Simulation summary

At the SCAN0 level, YLuN2 (space group P-3m1) shows a theoretical smallest direct gap of 2.558 eV. At the PBEsol level, Cd3Mg2Cu2As4 (space group P-3m1, #164) shows a R at 589 nm of 53.28 %, an index of refraction n for 589 nm light of 3.766, an optical extinction coefficient at a wavelength of 589 nm of 3.087, an index of refraction n for 193 nm light of 0.950 and an optical extinction coefficient at a wavelength of 193 nm of 2.209. At the TASK level, SnHfBr6 (space group C2/m, #12) (remark: doubtful) shows a directional harmonic mean hole mass ⟨1/m_h*⟩⁻¹ of 0.487 m_e. At the HSE06 level, Ta7Co (space group I4/mmm, #139) shows a net magnetic moment μ of 0.07 μB/atom.